defect chalcopyrite zinc thiogallate in I-4; derived from first-order quasi-harmonic phonons in HSE06 (with r2SCAN's k-mesh correction); adiabatic-to-isothermal elastic relaxation strength at 300 K with the HSE06 hybrid functional: 4.50 parts per thousand
antifluorite beryllium carbide; derived from first-order quasi-harmonic phonons in HSE06 (with r2SCAN's k-mesh correction); adiabatic-to-isothermal elastic relaxation strength at 300 K with the HSE06 hybrid functional: 7.90 parts per thousand
Y2AlTe in Cmcm; derived from first-order quasi-harmonic phonons in HSE06 (with r2SCAN's k-mesh correction); adiabatic-to-isothermal elastic relaxation strength at 300 K with the HSE06 hybrid functional: 14.02 parts per thousand
CuAlTe2 in I-42d; derived from first-order quasi-harmonic phonons in HSE06 (with r2SCAN's k-mesh correction); adiabatic-to-isothermal elastic relaxation strength at 300 K with the HSE06 hybrid functional: 9.41 parts per thousand
La6WO12 in R-3; derived from first-order quasi-harmonic phonons in HSE06 (with r2SCAN's k-mesh correction); adiabatic-to-isothermal elastic relaxation strength at 300 K with the HSE06 hybrid functional: 15.44 parts per thousand